Task: estimate the HSE06 result for the Zn_Al-Ti_Al associate in wurtzite aluminum nitride.
Answer: binding energy (positive if they attract) (Ti_Al(+1) + Zn_Al(0) → Ti_Al–Zn_Al(+1)) 0.18 eV, binding energy (positive if they attract) (Ti_Al(+1) + Zn_Al(-1) → Ti_Al–Zn_Al(0)) 0.68 eV and binding energy (positive if they attract) (Ti_Al(0) + Zn_Al(-1) → Ti_Al–Zn_Al(-1)) 0.14 eV

Task: estimate the r2SCAN result for the V_Mg-B_Mg associate in periclase (magnesium oxide).
Answer: binding energy (positive if they attract) (B_Mg(+1) + v_Mg(+1) → B_Mg–v_Mg(+2)) 0.88 eV, binding energy (positive if they attract) (B_Mg(+1) + v_Mg(0) → B_Mg–v_Mg(+1)) 1.17 eV, binding energy (positive if they attract) (B_Mg(+1) + v_Mg(-1) → B_Mg–v_Mg(0)) 1.51 eV and binding energy (positive if they attract) (B_Mg(+1) + v_Mg(-2) → B_Mg–v_Mg(-1)) 1.92 eV

Task: estimate the r2SCAN result for the Fᵢ-Zr_Si associate in alpha-quartz silica (space group P3₂21) (remark: Zr_Si–F_i(+1) can rearrange into a lower defect; Zr_Si–F_i can rearrange into a lower defect; the host may rearrange around Zr_Si–F_i(+1); F_i(+1) can rearrange into a lower defect; F_i can rearrange into a lower defect).
Answer: binding energy (positive if they attract) (Zr_Si(0) + F_i(+1) → Zr_Si–F_i(+1)) 0.81 eV

Task: estimate the PBE0 result for the Sc_Hf-Al_Hf associate in monoclinic hafnium oxide (remark: the host may rearrange around Al_Hf–Sc_Hf(0)).
Answer: binding energy (positive if they attract) (Al_Hf(0) + Sc_Hf(0) → Al_Hf–Sc_Hf(0)) 1.63 eV

Q: What does HSE06 give for the S_O-Li_Ga associate in monoclinic gallium oxide?
A: The binding energy (positive if they attract) (Fermi level at the conduction band's bottom) is 0.32 eV and the binding energy (positive if they attract) (between neutral defects) is 2.44 eV.

Q: What does r2SCAN give for the V_Sn-Nb_Sn associate in cassiterite (tin dioxide) (remark: Nb_Sn–v_Sn(+1) can rearrange into a lower defect; the host may rearrange around Nb_Sn–v_Sn(+1); Nb_Sn–v_Sn can rearrange into a lower defect; v_Sn(0) can rearrange into a lower defect; the host may rearrange around v_Sn(0); v_Sn can rearrange into a lower defect)?
A: The binding energy (positive if they attract) (Nb_Sn(+1) + v_Sn(0) → Nb_Sn–v_Sn(+1)) is 1.40 eV.

Q: What does HSE06 give for the Cuᵢ-Ga_Al associate in corundum (alumina)?
A: The binding energy (positive if they attract) (Ga_Al(0) + Cu_i(+3) → Ga_Al–Cu_i(+3)) is 0.13 eV, the binding energy (positive if they attract) (Ga_Al(0) + Cu_i(+2) → Ga_Al–Cu_i(+2)) is 0.07 eV and the binding energy (positive if they attract) (Ga_Al(0) + Cu_i(+1) → Ga_Al–Cu_i(+1)) is 0.07 eV.

Task: estimate the HSE06 result for the Si_Ga-In_Ga associate in zincblende gallium arsenide (space group F-43m).
Answer: binding energy (positive if they attract) (In_Ga(0) + Si_Ga(+1) → In_Ga–Si_Ga(+1)) 0.02 eV

Task: estimate the r2SCAN result for the V_Zn-W_In associate in InGaZnO₄ (IGZO) (space group P2/m) (compositionally ordered alloy).
Answer: binding energy (positive if they attract) (W_In(+2) + v_Zn(-2) → W_In–v_Zn(0)) 1.66 eV

Q: What does HSE06 give for the Hᵢ-Cᵢ associate in cubic diamond (carbon)?
A: The binding energy (positive if they attract) (Fermi level at the valence band's top) is 2.45 eV, the binding energy (positive if they attract) (Fermi level at mid-gap) is 4.00 eV, the binding energy (positive if they attract) (Fermi level at the conduction band's bottom) is 2.57 eV and the binding energy (positive if they attract) (between neutral defects) is 4.00 eV.

Task: estimate the HSE06 result for the V_O-V_Hf associate in ordered Hf₀.₅Zr₀.₅O₂ (space group Pc) (compositionally ordered alloy) (remark: v_Hf can rearrange into a lower defect).
Answer: binding energy (positive if they attract) (Fermi level at mid-gap) 2.99 eV

Task: estimate the HSE06 result for Sr on Zr's site next to interstitial F in monoclinic ZrO2 (space group P21/c) (remark: Sr_Zr–F_i can rearrange into a lower defect; F_i can rearrange into a lower defect).
Answer: binding energy (positive if they attract) (Fermi level at mid-gap) 0.35 eV and binding energy (positive if they attract) (Fermi level at the conduction band's bottom) 0.35 eV

Task: estimate the HSE06 result for B on Ge's site next to Sb on Ge's site in diamond-cubic Ge (space group Fd-3m).
Answer: binding energy (positive if they attract) (Fermi level at the valence band's top) 0.40 eV, binding energy (positive if they attract) (Fermi level at mid-gap) 0.40 eV, binding energy (positive if they attract) (Fermi level at the conduction band's bottom) 0.40 eV and binding energy (positive if they attract) (between neutral defects) 1.15 eV

Task: estimate the PBE0 result for a vacancy of Al next to a vacancy of O in rhombohedral LaAlO3 (space group R-3c) (remark: the host may rearrange around v_Al–v_O(+2)).
Answer: binding energy (positive if they attract) (v_Al(0) + v_O(+2) → v_Al–v_O(+2)) 1.64 eV

Q: What does HSE06 give for the Li_Ga-C_N associate in wurtzite gallium nitride (space group P6₃mc) (remark: C_N–Li_Ga(+3) can rearrange into a lower defect; C_N–Li_Ga can rearrange into a lower defect; the host may rearrange around C_N(+3))?
A: The binding energy (positive if they attract) (C_N(+3) + Li_Ga(0) → C_N–Li_Ga(+3)) is 5.82 eV.

Task: estimate the HSE06 result for the Siᵢ-Ga_Si associate in diamond cubic silicon (remark: Ga_Si–Si_i(+1) has rearranged away from the named sites).
Answer: binding energy (positive if they attract) (Fermi level at the valence band's top) 1.76 eV, binding energy (positive if they attract) (Fermi level at mid-gap) 1.76 eV, binding energy (positive if they attract) (Fermi level at the conduction band's bottom) 0.74 eV and binding energy (positive if they attract) (between neutral defects) 1.93 eV